Relaxed structures from a DFT study of interstitial Te inside the layer in free-standing monolayer 2H-WTe2

They can include metastable forms and reference structures, such as a clean host or a free molecule. Learned potentials proposed many of the starting structures, and made any amorphous part.

A slab (Te73W36), relaxed in rev-vdW-DF2:
109
Lattice="21.2486 0 0 -10.6243 18.4018 0 0 0 20" pbc="T T F"
Te 8.427 17.133 7.647
Te -1.78 5.229 8.089
Te 1.786 5.314 8.072
Te -1.759 11.251 8.142
Te -6.986 14.245 8.09
Te 3.487 14.28 8.148
Te -5.128 17.291 8.072
Te 7.067 2.021 8.196
Te 10.622 2.051 8.185
Te 14.16 2.054 8.154
Te -0.019 2.284 8.186
Te 5.283 5.109 8.197
Te 8.842 5.105 8.181
Te 12.397 5.111 8.194
Te 15.952 5.116 8.198
Te -3.553 8.202 8.187
Te -0.01 8.232 8.212
Te 3.557 8.227 8.161
Te 7.087 8.173 8.186
Te 10.625 8.181 8.195
Te 14.157 8.174 8.163
Te -5.297 11.223 8.187
Te 5.288 11.228 8.181
Te 8.859 11.236 8.154
Te 1.76 11.255 8.178
Te 12.406 11.258 8.197
Te 6.98 14.22 8.19
Te -3.501 14.276 8.211
Te 0.003 14.297 8.178
Te -8.653 17.243 8.185
Te 5.18 17.335 8.191
Te -1.721 17.368 8.16
Te 1.743 17.367 8.18
Te 3.46 1.997 8.262
Te 17.737 1.98 8.287
Te 10.584 14.371 8.287
W 10.623 -0.002 9.998
W 14.092 0.037 9.999
W 1.463 0.843 9.998
W 5.286 3.051 9.997
W 8.843 3.061 9.998
W 12.407 3.053 9.998
W 15.885 3.062 9.999
W -1.798 3.333 9.998
W 1.747 3.468 9.997
W 7.072 6.128 9.998
W 10.61 6.126 9.998
W -3.494 6.157 9.998
W -0.012 6.152 9.998
W 3.512 6.212 9.998
W 14.17 6.155 9.998
W 1.805 9.232 9.999
W 5.31 9.2 9.999
W 8.846 9.219 9.999
W 12.416 9.195 9.999
W 15.909 9.184 9.999
W -1.798 9.263 9.999
W -3.5 12.212 9.998
W 7.079 12.186 10
W 10.595 12.226 9.999
W -7.039 12.296 9.998
W -0.02 12.255 9.999
W 3.519 12.278 10
W -8.636 15.179 9.998
W -5.301 15.315 9.998
W -1.726 15.347 9.998
W 1.769 15.31 10
W 5.206 15.272 10
W 8.623 15.428 10
Te 9.751 17.895 9.999
W -6.745 18.181 9.997
W 7.05 18.154 9.999
W -3.487 18.337 9.997
Te 3.46 1.997 11.732
Te 17.738 1.98 11.711
Te 10.585 14.372 11.711
Te 7.066 2.021 11.798
Te 10.621 2.051 11.811
Te 14.16 2.055 11.844
Te -0.018 2.284 11.81
Te 5.283 5.108 11.798
Te 8.842 5.104 11.814
Te 12.397 5.111 11.803
Te 15.953 5.116 11.799
Te -3.553 8.202 11.81
Te -0.01 8.231 11.785
Te 3.557 8.225 11.836
Te 7.087 8.172 11.811
Te 10.625 8.181 11.802
Te 14.157 8.174 11.834
Te -5.297 11.223 11.81
Te 5.288 11.227 11.819
Te 8.86 11.236 11.845
Te 1.759 11.254 11.82
Te 12.407 11.258 11.8
Te 6.98 14.22 11.81
Te -3.501 14.277 11.785
Te 0.002 14.297 11.82
Te -8.653 17.243 11.811
Te 5.18 17.336 11.808
Te -1.722 17.368 11.836
Te 1.743 17.367 11.819
Te -1.779 5.229 11.907
Te 1.786 5.313 11.923
Te -1.76 11.251 11.856
Te -6.985 14.246 11.906
Te 3.487 14.281 11.852
Te -5.129 17.291 11.923
Te 8.428 17.134 12.353

A slab (Te73W36, charge -2), relaxed in rev-vdW-DF2:
109
Lattice="21.2486 0 0 -10.6243 18.4018 0 0 0 20" pbc="T T F"
Te 8.562 17.212 7.508
Te -1.792 5.217 8.096
Te 1.778 5.3 8.067
Te 5.281 11.231 8.144
Te -1.76 11.252 8.135
Te -7.001 14.242 8.096
Te -5.145 17.292 8.066
Te 1.742 17.36 8.143
Te 7.056 2.018 8.195
Te 10.615 2.046 8.193
Te 14.154 2.048 8.175
Te -0.041 2.261 8.182
Te 5.275 5.102 8.195
Te 8.839 5.103 8.183
Te 12.4 5.115 8.201
Te 15.946 5.127 8.163
Te -3.554 8.195 8.196
Te -0.017 8.223 8.214
Te 3.553 8.224 8.18
Te 7.08 8.169 8.192
Te 10.63 8.181 8.201
Te 14.159 8.175 8.166
Te -5.304 11.227 8.196
Te 8.851 11.233 8.175
Te 12.413 11.246 8.162
Te 1.761 11.263 8.181
Te 7.008 14.215 8.165
Te -3.511 14.275 8.214
Te 0.01 14.296 8.181
Te 3.523 14.302 8.189
Te -8.686 17.235 8.182
Te -1.725 17.367 8.181
Te 5.19 17.364 8.167
Te 17.703 1.928 8.341
Te 3.446 1.99 8.274
Te 10.521 14.368 8.341
W 14.04 0.01 9.999
W 1.438 0.83 9.998
W 5.282 3.049 9.998
W 8.827 3.06 9.998
W 12.396 3.058 9.998
W 15.854 3.134 9.999
W -1.799 3.322 9.999
W 1.722 3.46 9.998
W -3.523 6.139 9.998
W -0.008 6.141 9.998
W 7.064 6.114 9.998
W 10.607 6.124 9.998
W 3.503 6.189 9.998
W 14.195 6.157 9.998
W 1.786 9.238 9.998
W 5.312 9.234 9.998
W 8.846 9.206 9.998
W 12.43 9.215 9.998
W 15.907 9.184 9.998
W -1.799 9.272 9.998
W -3.493 12.209 9.998
W 3.544 12.246 9.998
W 7.03 12.156 9.999
W 10.641 12.164 9.999
W -7.069 12.282 9.998
W -0.026 12.252 9.998
W -8.646 15.182 9.999
W -5.309 15.324 9.998
W -1.731 15.33 9.998
W 1.754 15.349 9.998
W 5.288 15.32 9.999
W 8.509 15.52 9.999
Te 9.723 17.881 10
W 7.073 18.01 10
W -6.766 18.164 9.998
W -3.513 18.341 9.998
W 0.029 18.385 9.998
Te 17.703 1.928 11.657
Te 3.447 1.99 11.722
Te 10.522 14.368 11.657
Te 7.056 2.018 11.801
Te 10.615 2.047 11.803
Te 14.153 2.049 11.822
Te -0.041 2.262 11.815
Te 5.275 5.102 11.8
Te 8.838 5.103 11.813
Te 12.4 5.115 11.795
Te 15.946 5.128 11.834
Te -3.553 8.195 11.8
Te -0.017 8.223 11.782
Te 3.553 8.224 11.815
Te 7.08 8.169 11.803
Te 10.63 8.181 11.795
Te 14.159 8.175 11.831
Te -5.304 11.227 11.8
Te 8.851 11.233 11.822
Te 12.414 11.246 11.834
Te 1.761 11.262 11.815
Te 7.008 14.215 11.833
Te -3.511 14.275 11.782
Te 0.01 14.296 11.815
Te 3.523 14.302 11.808
Te -8.685 17.235 11.815
Te -1.726 17.367 11.815
Te 5.19 17.364 11.832
Te -1.791 5.218 11.901
Te 1.778 5.3 11.929
Te 5.281 11.23 11.853
Te -1.76 11.252 11.861
Te -7.001 14.241 11.901
Te -5.145 17.292 11.929
Te 1.741 17.36 11.854
Te 8.563 17.212 12.492
